Computed values

At the r2SCAN level, RbNa2AgSO (Pmn2_1) shows a cell volume per atom of 24.1 Å³/atom.

At the HSE03 level, Zr3FeRh2 (P4/mmm) shows a magnetic moment of 0.40 Bohr magnetons per atom.

According to HSE06+D3(BJ), Bi3SbO4F4 (Cm) (remark: doubtful) has a directionally averaged hole effective mass (harmonic mean) of 3.690 m_0.

According to optB88-vdW, Mg2Mn2Ti (I4/mmm) (remark: doubtful) has a D(E) averaged from about 0.2 eV below to about 0.2 eV above E_F of 0.864 states/eV per atom, an electron spin polarization in an energy window around E_F of -36.48 % and a largest local spin magnetic moment μ_spin of 2.844 μ_B.